Compound, System, Theory, Remark, ¹¹⁵In quadrupolar coupling constant C_Q [MHz], Quadrupolar asymmetry
a-In–Ga–Zn–O with cation ratio In:Ga:Zn = 1:2:1, "In atom (bonded to 5 O at 2.06 to 2.24 Å), quenched structure 5, no defects", DFT (r2SCAN), "such values missed their lab check, which had only other elements; a learned potential made the glass", -247, 0.59